Computed values

YCuS2 (P-421m) by HSE06 → bulk modulus 80 GPa
orthorhombic MoW$_3$ (Immm, orthorhombic), lattice fixed to that of TaW$_3$ by WC → density of states within about 0.2 eV of the Fermi level 0.504 states/eV per atom, mean Fermi velocity 6.964 10⁵ m/s